Compound; Functional; Remark; Nearest-neighbour distance to Mo at the foot of the step [Å]; Bader charge at the foot of the step [e]; Magnitude of the Hirshfeld-partitioned spin moment at the step foot [μB]
Mo adatom at a close-packed step on Mo(110) with Cu at alternate step-edge sites; r2SCAN+rVV10; "the adatom is metastable, as it's lower once it enters or rearranges the surface; the slab's magnetism may be an artefact; the added element's arrangement is assumed"; 2.38; -0.11; 0.01